Simulation summary

crystal, space group, system, theory, remark, result
"a-InGaZnO₄ (low density, 5.24 g/cc)", -, "O atom (neighbours Zn at 2.02 Å (which has 4 O), In at 2.07 Å (6 O), Zn at 2.14 Å (5 O), In at 2.18 Å (4 O); 5.28 Å from the defect) at an O vacancy holding one H (charge 0; as H on metal; the missing O was bonded to 2 Ga and 1 Zn; nearest metals Ga at 1.7 Å, Zn at 2.0 Å, Ga at 2.3 Å, Zn at 3.0 Å and Zn at 3.4 Å)", LAK on r2SCAN geometries, not checked against measurements; a learned potential made the glass; it may ionize in a larger cell; this form is never the stable one in HSE06, ¹⁷O isotropic hyperfine coupling constant -68.3 MHz; ¹⁷O hyperfine principal value (smallest in magnitude) -54.7 MHz; oxygen-17 principal hyperfine parameter A of intermediate magnitude -54.8 MHz; largest-magnitude principal component of the oxygen-17 hyperfine interaction -95.3 MHz
4H-SiC, #186, "C_Si–C_Si center, 4H polytype, charge +1, spin 1/2, on the quasi-cubic site of Si and the quasi-cubic site of Si, about C1 symmetry, nucleus: Si with 4 C at 1.86 to 1.91 Å, 1.91 Å from the atom with the most spin", PBEsol on HSE06 geometries, -, Voronoi atomic spin population ρ 0.017 electrons
RuF₅ + SiHCl₃ → Ru(SiCl₃)F₄ + HF silylation transition state in the gas phase, -, quartet surface, ωB97X-D3(BJ), -, length of the breaking Ru–F bond 1.99 Å; Mayer bond order (MBO) of the Ru–F bond being broken 0.54; length of the breaking H–Si bond 1.80 Å; Mayer bond order (MBO) of the H–Si bond being broken 0.30; r(Ru–Si) for the bond being formed 2.72 Å; MBO of the forming Ru–Si bond 0.54
bare Rh(111) surface, -, "Cl atom (bonded to Ta, and to 2 Rh of the surface; one of 2 alike) of intact adsorbed TaCl5, adsorption density 1.01 nm⁻²", PBEsol ΔSCF on r2SCAN+rVV10 geometries, not checked against measurements, "ΔE_B(Cl 2p3/2) + Φ(adsorbate-free surface), relative to the average over 5 Cl bonded to Ta in gaseous TaCl₅ -1.87 eV"
ordered Hf₀.₅Zr₀.₅O₂, #7, "Y_Zr–Hᵢ center, total magnetization (μB): 0 for q = 0, 1 for q = -1", HISS, one charge is never the lowest (negative U); the host also self-traps holes; such values missed their lab check, "PL FWHM (0 K, hole capture, initial charge -1) 0.63 eV"
clean amorphous Al₂O₃ surface, -, "surface O atom (bonded to Al, and to C of the adsorbate; 0.6 Å above the adsorbate-free surface's top heavy atom) beside reacted CF2 (split into CF (on Al and O) and F (on Al)), adsorption density 0.90 nm⁻²", r2SCAN on r2SCAN+rVV10 geometries, "one small patch, and a learned potential made the glass; other products may be lower", ground-state partial charge on O from Bader analysis -1.30 e
pristine Al(111), -, "band of the antisymmetric Al-F stretch of F bonded to two Al (one mode per cell) at the reacting site after the step MoF6 → MoF5* + F*, computational cell 1.1 nm² in area", rev-vdW-DF2, not checked against measurements; the product may have lower forms, IR band intensity per simulation cell (electric field along the surface normal) 2.1 km/mol
MgO, Fm-3m, "Na on Mg's site next to Na on Mg's site, charge 0, spin 1, about D2h symmetry, nucleus: O with 6 Mg at 2.11 to 2.20 Å, 2.65 Å from the atom with the most spin, mean of 2 alike", r2SCAN on HSE06 geometries, "HSE06, which gave the structure, may spread the hole too far; in a test radical the isotropic part was over 25% off the all-electron value", isotropic hyperfine interaction with the oxygen-17 nucleus -14.9 MHz; anisotropic ¹⁷O hyperfine coupling constant b (A∥ = a + 2b) -16.2 MHz
amorphous ternary oxide containing gallium and zinc in a mole ratio of 2 to 1, -, "Ga atom (bonded to 4 O; 3.11 Å from the defect) at an O vacancy (charge 0; the missing O was bonded to 2 Ga and 1 Zn; nearest metals Ga at 1.4 Å, Ga at 1.6 Å, Zn at 2.4 Å, Ga at 3.1 Å and Ga at 3.3 Å)", r²SCAN, such values missed their lab check; a learned potential made the glass, C_Q(⁷¹Ga) -8.0 MHz; EFG asymmetry parameter η 0.23
(0001) face of ruthenium with 25% of its hcp hollows filled by oxygen in a 2×2 superstructure, -, "surface Ru atom (bonded to H and 9 Ru, and to C of the adsorbate; 1.2 Å below the adsorbate-free surface's top heavy atom) beside intact adsorbed Pt(MeCp)Me3, adsorption density 0.99 nm⁻²", PBEsol ΔSCF on r2SCAN+rVV10 geometries, "its lab check passed, but had no case like this; partly dissociated, with a bond stretched by over 18%", E_B(Ru 3d5/2) − E_B(substrate Ru 3d5/2) -0.33 eV
O interstitial near the amorphous Al₂O₃/amorphous In₃GaZn₂O₈ interface, -, "position 2.3 Å into a-Al₂O₃ from interface 1, 2 O nearest neighbours at charge +2, 1 Al + 1 In + 1 Zn nearest neighbours at charge -2", HISS, one site in one model; a metastable level in HSE06; the defect moves or rebonds away from this site; its depth differs with its charge; the same calculation in HSE06 missed its lab check, defect level (0/-1) above E_V of a-In₃GaZn₂O₈ 2.27 eV
N on O's site near the interface of amorphous HfO2 on amorphous InGaZn4O7, -, "1.9 Å into the amorphous InGaZn4O7 from interface 2, at a site bonded to 1 Ga + 1 In + 2 Zn, Fermi level at the VBM of amorphous InGaZn4O7, against N2 molecules and O2 molecules", r²SCAN, one site in one model; includes a wider rearrangement of the stack; not converged with the cell's size; not checked against measurements, formation energy of the +3 charge state 1.65 eV; formation energy of the +2 charge state 3.80 eV; formation energy of the +1 charge state 4.30 eV; formation energy of the 0 charge state 4.16 eV; formation energy of the -1 charge state 4.78 eV